Within r²SCAN, B10C2KNa [#87] is found to have a volumetric mass density of 2.36 g/cm^3, a decomposition energy ΔEd (compound minus competing phases) of 17 meV/atom and an energy of cohesion of 5.83 eV per atom.
K2O3Sn2 [#59] was studied in r²SCAN, where its magnetic moment per atom equals 0.0 μB/atom.
LaSe2Tl [#194] was studied in DD-r2SCANH with spin-orbit coupling, where its theoretical band-gap energy equals 2.5 eV.
Within r2SCAN+rVV10, Na3Hg [P63/mmc] is found to have a magnetic moment per atom of 0.0 μB/atom.
GaAlSe2 [R3m] was studied in r2SCAN+rVV10, where its mean atomic volume equals 25 Å³ per atom.
BaGaHSn [#156] was studied in HSE06 with spin-orbit coupling, where its fraction of the CBM spin texture along a single axis (HSE06) equals 50 %, its spin splitting at the bottom of the conduction band with the HSE06 hybrid functional equals 0.000 meV, its HSE06+SOC band gap equals 0.74 eV, its HSE06 spin-splitting energy ΔE at the VBM equals 0.000 meV, its spin-orbit split-off energy ΔSO (HSE06) equals 0.400 eV and its Rashba parameter at the conduction band minimum (HSE06) equals 0.09 eV Å.
Within a calculation of masses (PBEsol's bands fitted to HSE06's, with spin-orbit coupling), cubic lithium zinc antimonide (carriers: holes) is found to have an average effective mass of holes with the HSE06 hybrid functional of 0.25 mₑ, a smallest eigenvalue of the HSE06 hole effective mass tensor of 0.25 mₑ, a largest principal hole effective mass (HSE06) of 0.25 mₑ, a valence-band DOS effective mass md* from HSE06 of 0.40 mₑ, an assured HSE06 hole DOS effective mass of 0.40 mₑ and a Nv*K* for holes (HSE06) of 2.
LuPdIn [P-62m] was studied in r2SCAN, from the optical spectrum, where its free-carrier plasma energy equals 4.07 eV.
NaLiB2C2N2H6 [#164] was studied in HSE, where its formation energy from the elements equals -0.2 eV per atom.
ClRhSe [#186] was studied in r2SCAN+rVV10, where its volumetric mass density equals 5.78 g/cm^3, its decomposition energy ΔEd (compound minus competing phases) equals -52 meV/atom and its energy of cohesion equals 4.04 eV per atom.
Within HSE, AsCu2Hg2I3 [#115] is found to have a theoretical band-gap energy of 0.9 eV.
CCd6Sc2Sn [#160] was studied in r2SCAN, from the optical spectrum, where its free-carrier plasma energy equals 4.31 eV.
Within r2SCAN+rVV10, GeInNaTe4 [#82] is found to have a theoretical band-gap energy of 1.1 eV.
Mn2Sb2Sr [#164] was studied in r2SCAN, averaged at 300 K, where its direction-averaged hole mass equals 0.43 mₑ.
Within r2SCAN+rVV10, Al2TeS2 [Cmc21] is found to have a formation energy from the elements of -1.0 eV per atom.
Cr3H4Ni [#123] was studied in r²SCAN, where its magnetic moment per atom equals 0.0 μB/atom.